[DFT (r2SCAN)] Li5YS4 (P2/m): density = 2.40 g/cm³, energy above competing phases = 17 meV/atom, cohesive energy = 4.12 eV/atom
[the study of doping limits (r2SCAN, against HSE06's band edges)] K2ZnSiO4 (Pca21): n-type doping limit below the conduction-band bottom = 1.22 eV
[DFT (PBEsol)] orthorhombic ErCoGa (Pnma, #62): density = 9.86 g/cm³, states at Fermi level = 0.65 per eV per atom
[r2SCAN+U] triclinic ordered NiSn0.0625Si0.9375O3 (P1, #1): holes' least distance to the next band, among the states near their edge = 0.07 eV, distance from the holes' edge to the other spin's = 0.04 eV